Calculated properties

When a Σ = 13 (431)[-111] symmetrical tilt grain boundary decorated with aluminum in face-centred cubic Cu (replacing Cu, 1.02 solute atoms per nm²) is calculated with LAK + Landauer transport (remark: the same calculation in r2SCAN missed its lab check on pure metals' clean boundaries; may not be converged), the ΔRA relative to the clean boundary is 0.001 fΩ m², the ASR (area-specific resistance) is 0.147 fΩ m², the electron reflection coefficient R (mean) is 14.5 % and the G/A (Landauer) is 0.9867 ×10¹⁵ S/m². When Al at a (10-13)[1-210] STGB in hcp Ru (replacing Ru, 4.5 solute atoms per nm²) is calculated with r²SCAN + Landauer transport (remark: this method missed its lab check on pure metals' clean boundaries; may not be converged), the ΔRA relative to the clean boundary is 0.329 fΩ m², the ASR (area-specific resistance) is 0.648 fΩ m², the electron reflection coefficient R (mean) is 53.3 % and the G/A (Landauer) is 0.8229 ×10¹⁵ S/m². We ran r²SCAN + Landauer transport on oxygen at the Σ17 (530) symmetric grain boundary with tilt axis [001] in body-centred cubic molybdenum (interstitial, 1.15 solute atoms/nm²) (remark: this method missed its lab check on pure metals' clean boundaries; may not be converged) and found that its ΔRA relative to the clean boundary is 0.009 fΩ m², its ASR (area-specific resistance) is 0.869 fΩ m², its electron reflection coefficient R (mean) is 51.0 % and its G/A (Landauer) is 0.5867 ×10¹⁵ S/m².